First-principles data

PBEsol run on β-Si₃N₄(0001) with surface densities of 6.0 nm⁻² for NH₂ and 6.0 nm⁻² for NH, band of the Si-N stretch of NH2 bonded to Hf and Si (the higher in wavenumber of 2 such; one mode per cell) at the reacting site after the step N-H* + N-Hf(NH2)3* → (N)2Hf(NH2)2* + NH3 (earlier: HfCl4 binds at N-H and loses Cl as HCl, then NH3 replaces the grafted group's Cl with NH2, releasing HCl (three times)), 1.5 nm² per periodic cell (remark: such values missed their lab check in r2SCAN+rVV10; the product may have lower forms) finished: harmonic wavenumber = 797 1/cm
rev-vdW-DF2 run on clean (0001) surface of ruthenium, band of the antisymmetric C-H stretch of CH3 bonded to Al (2 modes per cell) at the reacting site after the step AlMe2(OiPr) → AlMe(OiPr)* + Me*, 1.0 nm² per periodic cell (remark: such values missed their lab check in r2SCAN+rVV10; the product may have lower forms) finished: intensity-weighted mean harmonic frequency = 3008 1/cm
PBEsol run on low-cristobalite SiO₂(101) (single-silanol coverage: 4.9 nm⁻²), band of the Si-O stretch of O bonded to Hf and Si (mixed with the Hf-O stretch of O bonded to Hf and Si; one mode per cell) at the reacting site before the step Hf-O-H* + SiMe3(NMe2) → Hf-O-SiMe3* + HNMe2 (earlier: HfCl4 binds at O-H and loses Cl as HCl, then H2O replaces the grafted group's Cl with OH, releasing HCl (three times)), 1.6 nm² per periodic cell (remark: such values missed their lab check in r2SCAN+rVV10) finished: harmonic wavenumber = 1026 1/cm
PBEsol run on amorphous InGaZnO4 with 6.9 OH per nm², band of the O-H stretch of OH bonded to two Zn (one mode per cell) at the reacting site before the step O-H* + WF6 → O-WF5* + HF, 1.2 nm² cell (remark: such values missed their lab check in r2SCAN+rVV10; one small patch, and a learned potential made the glass) finished: harmonic wavenumber = 3642 1/cm